When a (001) slab of Rb2LiNbS4 (rubidium lithium niobium sulfide) (P-1) (top layer Rb, then S, from the bulk band edges) is calculated with DFT-HSE06, the electron affinity is 1.7 eV.